ωB97M-V without VV10//ωB97X-D3(BJ) gives gaseous PbBr (name: lead monobromide) a permanent electric dipole moment of 3.48 D. RPBE//rev-vdW-DF2 gives the reaction Ta(NH2)Br2* → TaBr2* + NH2* on N-terminated ε-TaN(10-11) (remark: this method puts whole depositions too far uphill) a reaction energy for separately adsorbed reactants and products of -0.35 eV. scalar-relativistic MP2 gives a two-atom system of uncharged H and Ar in free space (lowest-energy state found, zero impact parameter, as a function of c.m. collision energy) (remark: not checked against measurements) an internuclear separation at closest approach for E = 1 eV of 1.707 Å, an internuclear separation at closest approach for E = 3 eV of 1.294 Å, an internuclear separation at closest approach for E = 10 eV of 0.893 Å, an internuclear separation at closest approach for E = 30 eV of 0.654 Å, an internuclear separation at closest approach for E = 100 eV of 0.4356 Å and an internuclear separation at closest approach for E = 300 eV of 0.2562 Å. ωB97M-V/SMD//B3LYP-D4 gives the aqueous cleavage of the Si-C bond of SiF3-CH3 (a cluster model of a low-k organosilicate) by F⁻ (4 further explicit waters, etchant at 1 mol/L, associative path) (remark: this method missed its lab check; the change with temperature is unreliable) a Gibbs energy of activation at 80 °C taken as the largest increase from the reactants or any preceding minimum of 127.8 kJ mol⁻¹ and a common logarithm of the transition-state theory (TST) rate per bond per second in 1 molar etchant at 80 °C of -6.0. RPBE//rev-vdW-DF2 gives the reaction CuCl* → Cu* + Cl* on Al-terminated θ-CuAl2(001) precovered with 6.8 CH3 per nm² (1.46 nm² cell) (remark: this method puts whole depositions too far uphill; the surface itself rearranges; the layer rearranges into a higher form than its reference, and a lower one may exist; an adsorbed state may be short-lived; an adsorbed atom has sunk below the surface) a reaction energy for separately adsorbed reactants and products of -0.25 eV. rev-vdW-DF2 gives CH3NH_ads → CH3N_ads + H_ads on aluminum-terminated Al3Ta(110) (remark: this method missed its lab check) an activation energy from the adsorbed reactant of 1.41 eV. ωB97M-V//r2SCAN+rVV10 gives the reaction [CH3O3S]* + HfCl4 → Cl* + [CH3O3S]HfCl3 at a full inhibitor layer of methanesulfonic acid (bound by MeSO3H + NH2* → CH3SO3* + NH3; 3.4 per nm²) on amorphous Si3N4 with surface densities of 4.3 NH2 and 4.3 NH per nm² (supercell area of 1.16 nm²) (remark: not checked against measurements; its edge-sharing tetrahedra may be unusually reactive; one patch of a glass that a learned potential made; the slab has a lower form) an E(adsorbed products) − E(separated reactants) of -0.67 eV and a reaction energy between isolated reactants and isolated products of 0.43 eV. HSE06 hybrid DFT predicts that polar orthorhombic (space group No. 29) ZrO2 with Y on 6.25% of cation sites, compensating V_O on 1.56% and uncompensated V_O on 1.56% of O sites (at zero stress, single quasirandom Zr30Y2O62 supercell without domain walls, tensor axes: 1 long axis, 3 along P (P = 0 in fluorite)) (remark: not checked against measurements) has a second-order elastic constant C11 of 330 GPa, a second-order elastic constant C22 of 382 GPa, a second-order elastic constant C33 of 379 GPa, a second-order elastic constant C23 of 127 GPa, a second-order elastic constant C13 of 102 GPa and a second-order elastic constant C12 of 132 GPa.